When tetragonal Al₂AuLaRh (No. 129) is calculated with r2SCAN meta-GGA, the density of states at the Fermi level with spin-orbit coupling is 0.49 per eV per atom. When RbSrOs2O8 (C2/m) is calculated with r2SCAN meta-GGA, the density of states at the Fermi level with spin-orbit coupling is 0.34 per eV per atom. When hexagonal Al₃Hf₃NiPd₂ (No. 189) is calculated with r2SCAN meta-GGA, the density of states at the Fermi level with spin-orbit coupling is 0.25 per eV per atom. We ran r2SCAN meta-GGA on trigonal Ba₂Bi₃O₉Rb (No. 164) and found that its density of states at the Fermi level with spin-orbit coupling is 0.09 per eV per atom. When trigonal Co₂LiP₂Pu (No. 164) is calculated with r2SCAN meta-GGA, the density of states at the Fermi level with spin-orbit coupling is 0.44 per eV per atom. When Ti4Ir5Al (P4/mmm) is calculated with r2SCAN meta-GGA, the density of states at the Fermi level with spin-orbit coupling is 1.05 per eV per atom and the cohesive energy including spin-orbit coupling is 6.30 eV/atom. When orthorhombic BaS₃Ta (No. 62) is calculated with r2SCAN meta-GGA, the density of states at the Fermi level with spin-orbit coupling is 0.31 per eV per atom. We ran r2SCAN meta-GGA on rhombohedral Fe₉NbTa₂ (No. 166) and found that its density of states at the Fermi level with spin-orbit coupling is 0.71 per eV per atom and its cohesive energy including spin-orbit coupling is 5.20 eV/atom. When tetragonal La₂PdRh₃Sn₄ (No. 115) is calculated with r2SCAN meta-GGA, the density of states at the Fermi level with spin-orbit coupling is 0.67 per eV per atom. When cubic PdRhTa₆ (No. 200) is calculated with r2SCAN meta-GGA, the density of states at the Fermi level with spin-orbit coupling is 0.66 per eV per atom. We ran r²SCAN+rVV10 on tetragonal InSe₄Sn₂ (No. 122) and found that its density of states at the Fermi level with spin-orbit coupling is 0.25 per eV per atom. When tetragonal AlAu₃Ba₂Ga₄ (No. 115) is calculated with r2SCAN meta-GGA, the density of states at the Fermi level with spin-orbit coupling is 0.46 per eV per atom.